DFT results

the reaction CH2CO* → CH2C* + O* on Ni/Si-terminated NiSi(010) (axes b < a < c) | rev-vdW-DF2 (remark: not checked against measurements) | reaction energy with each species adsorbed separately: -0.83 eV
polar orthorhombic Hf0.25Zr0.75O2 (space group 29) with a cation-site Ti fraction of 3.12%, stress-free, Zr24Hf7TiO64 SQS supercell, one configuration | PBEsol (remark: not checked against measurements) | mean optical dielectric constant: 5.50
monoclinic ZrO2, Si–La complex (Si_{Zr}–La_{Zr}), lowest-energy configuration for each charge state | HSE06 (remark: not checked against measurements) | V_rel (q = -1, E_F = VBM): 11.6 Å3 | Ω_rel for q = -1 with E_F at the conduction-band minimum: 12.1 Å3 | change in formation energy per unit tensile biaxial strain in the (001) plane for charge state -1 with the Fermi level at the valence band maximum: -165 meV/% | first derivative of the defect formation energy with respect to tensile strain, [100] uniaxial stress, q = -1, Fermi level pinned at the top of the valence band: -157 meV/%
Si2N2O, N primary knock-on atom (PKA), sinoite structure, c < b < a, PKA bonded to 3 Si, 200-atom supercell, 0 K, recoil away from a neighbor about 3° off their bond axis, 60° from the direction to a bonded neighbor, 14° from the c axis, impact parameter 1.1 Å with the N atom 2.5 Å ahead, single trajectory, PKA energy 15.7 eV | r2SCAN molecular dynamics | potential energy increase ΔU with respect to the ideal lattice after 26.46 fs: 10.63 eV | potential energy increase ΔU with respect to the ideal lattice after 41.08 fs: 12.64 eV | potential energy increase ΔU with respect to the ideal lattice after 60.53 fs: 12.36 eV | potential energy increase ΔU with respect to the ideal lattice after 88.12 fs: 11.92 eV | potential energy increase ΔU with respect to the ideal lattice after 130.22 fs: 11.85 eV | potential energy increase ΔU with respect to the ideal lattice after 196.89 fs: 11.48 eV